| Compound | Space group | System | Method | Result |
|---|---|---|---|---|
| monoclinic Sc3Ta2NbC6 | No. 12 | (010) face, 14.3 Å thick layer | r2SCAN+SOC | work function 3.76 eV |
| L12 Au3Cu | - | Nb atom occupying a Cu lattice site, 1 of 8 replaced | r²SCAN | density of states within about 0.4 eV of the Fermi level 0.423 states/eV per atom |
| NiGeP3 | Cc | - | HSE | density of states within about 0.2 eV of the Fermi level 0.260 states/eV per atom |
| Ba4PdCuZn2 | P-6m2 | - | r2SCAN+SOC | density of states within about 0.4 eV of the Fermi level 0.840 states/eV per atom |
| triclinic Cs3MnO3 | No. 1 | - | DFT-LDA | largest spin moment on one atom 3.590 μB |
| orthorhombic Rb2CdO2 | No. 60 | - | HSEsol | computed band gap 2.58 eV |
| Sn2Si7C | R3m | (11-20) surface, 3.8 Å film | HSE | electron affinity 4.64 eV |
| monoclinic Be2Sn2PAs3 | No. 5 | - | HSE | computed widest gap near the Fermi level 1.359 eV; computed gap between filled and empty levels 1.359 eV |